formula	space group	theory	C44 [GPa]	C55 [GPa]	C66 [GPa]
orthorhombic Sr2ZnBiAs	Cmc21	r²SCAN+rVV10	22.1	25.0	29.8